VSn3S5Se3 (Pm); r²SCAN+rVV10; magnetization M: 0.08 μB per atom
Ca2MgN2 (Cc); PBEsol; highest Gamma-point phonon wavenumber of the calculated cell: 489.9 cm-1; mixing energy relative to Ca3N2 and Mg3N2 in the R-3c structure: 46.66 meV/atom
HgZnSTe (I212121), -0.75% uniaxial deformation along [001]; r2SCAN; computed band gap: 0.70 eV
CuBC4N4 (P-43m), -0.8% biaxial strain in the (001) plane; r²SCAN+D4 (remark: without LO-TO splitting); maximum zone-center phonon frequency (no LO-TO splitting): 2321 cm-1